Simulation summary

crystal, functional, interface separation energy [J/m^2], minimum atom–atom distance between film and substrate [Å], interfacial dipole [eV]
Pn-3m Cu2O(110) on P4/mmm K2PdCl4(201), r2SCAN+rVV10, 0.637, 2.13, 0.224